DFT results

Within DFT-HSE06, Si-site Ge paired with the C vacancy (GeSi–VC) in 4H-silicon carbide (4H polytype, charge +1, spin 1/2, on the hexagonal site of Si and the quasi-cubic site of C, about Cs symmetry, nucleus: C with 4 Si at 1.86 to 1.89 Å, 1.86 Å from the atom with the most spin, mean of 2 alike) is found to have a ¹³C hyperfine A-tensor eigenvalue closest to zero of 12.5 MHz, a middle principal component of the carbon-13 HFC tensor (ordered by magnitude) of 12.8 MHz, a largest-magnitude principal component of the carbon-13 HFC tensor of 20.2 MHz and a core-polarization contribution to the ¹³C isotropic hyperfine coupling constant of -2.04 MHz.

A substitutional F impurity (FC) in cubic carbon (#227) (charge -2, spin 1/2, about Cs symmetry, nucleus: C with 4 C at 1.46 to 1.55 Å, 1.46 Å from the atom with the most spin) was studied in DFT-HSE06, where its ¹³C hyperfine A-tensor eigenvalue closest to zero equals -24.1 MHz, its middle principal component of the carbon-13 HFC tensor (ordered by magnitude) equals -26.9 MHz, its largest-magnitude principal component of the carbon-13 HFC tensor equals -27.5 MHz and its core-polarization contribution to the ¹³C isotropic hyperfine coupling constant equals 3.42 MHz.